{"compound": "HfO8Zr3", "space_group": "Pmm2, no. 25", "system": "neutral O vacancy (site 1 of 6), 24 atoms per supercell", "method": "PBE0@PBE", "theoretical largest energy gap near the Fermi level [eV]": 3.477, "theoretical energy of the lowest unoccupied state relative to the highest occupied state [eV]": 2.681}
{"compound": "Al8As3PSb4", "space_group": "Pm, no. 6", "system": "In incorporated on the Al sublattice (site 7 of 8), 1-in-16 replacement", "method": "r²SCAN0", "theoretical largest energy gap near the Fermi level [eV]": 2.075, "theoretical energy of the lowest unoccupied state relative to the highest occupied state [eV]": 2.075}
{"compound": "Cs2ErF6Na", "space_group": "I4/mmm, no. 139", "system": "K incorporated on the Cs sublattice, 1-in-6 replacement", "method": "HSE06", "remark": "not the ground state; doubtful: a reported test of magnetic order or of stability may not show what is said of it", "theoretical largest energy gap near the Fermi level [eV]": 7.312, "theoretical energy of the lowest unoccupied state relative to the highest occupied state [eV]": 7.312, "net magnetic moment of the simulation cell (spin only) [Bohr magnetons]": 9}
{"compound": "Cs2O5Se2", "space_group": "P1, no. 1", "system": "neutral Cs vacancy (7-fold site), 27 atoms per supercell", "method": "EV93", "theoretical largest energy gap near the Fermi level [eV]": 3.705, "theoretical energy of the lowest unoccupied state relative to the highest occupied state [eV]": 0.023}
{"compound": "PPdS", "space_group": "Pbcn, no. 60", "system": "Se incorporated on the S sublattice, 1-in-16 replacement", "measured": "undoped PPdS (Pbcn): band gap = 1.4 eV (single crystal, 300 to 450 K, thermal gap, twice the activation energy, resistivity vs temperature)", "method": "LDA", "theoretical largest energy gap near the Fermi level [eV]": 0.764, "theoretical energy of the lowest unoccupied state relative to the highest occupied state [eV]": 0.764}
{"compound": "Al5AsP2Sb2", "space_group": "Cm, no. 8", "system": "neutral P on the Al site (next to 1 P and 3 Sb), 30 atoms per supercell", "method": "SCAN+rVV10", "theoretical largest energy gap near the Fermi level [eV]": 0.264, "theoretical energy of the lowest unoccupied state relative to the highest occupied state [eV]": 0.264}
{"compound": "Pb3SSe3Sn", "space_group": "Pmm2, no. 25", "system": "neutral S self-interstitial, 32 atoms per supercell", "method": "optPBE-vdW", "theoretical largest energy gap near the Fermi level [eV]": 0.391, "theoretical energy of the lowest unoccupied state relative to the highest occupied state [eV]": 0.391}
{"compound": "orthorhombic BeN2Si", "space_group": "Pna21, no. 33", "system": "B incorporated on the Be sublattice, 1-in-8 replacement", "method": "HSE06", "theoretical largest energy gap near the Fermi level [eV]": 6.119, "theoretical energy of the lowest unoccupied state relative to the highest occupied state [eV]": 0.000}
{"compound": "Ga4VO8", "space_group": "C2/m", "system": "Sn substituting for Ga (4-fold site), 1 in 8", "method": "HSE06", "remark": "doubtful", "theoretical largest energy gap near the Fermi level [eV]": 1.324}
{"compound": "Al3Ga2In2N7", "space_group": "R3m, no. 160", "system": "neutral In vacancy (site 1 of 2), 42 atoms per supercell", "method": "GW (G0W0 from r²SCAN)", "theoretical largest energy gap near the Fermi level [eV]": 0.738, "theoretical energy of the lowest unoccupied state relative to the highest occupied state [eV]": 0.738}
{"compound": "Be2SeTe", "space_group": "P-4m2, no. 115", "system": "S incorporated on the Se sublattice, 1-in-16 replacement", "method": "PBEsol", "theoretical largest energy gap near the Fermi level [eV]": 1.696, "theoretical energy of the lowest unoccupied state relative to the highest occupied state [eV]": 1.696}
{"compound": "Ga2SnTe", "space_group": "I-42d, no. 122", "system": "Bi incorporated on the Te sublattice, 1-in-10 replacement", "method": "HSE06", "theoretical largest energy gap near the Fermi level [eV]": 0.467, "theoretical energy of the lowest unoccupied state relative to the highest occupied state [eV]": 0.000}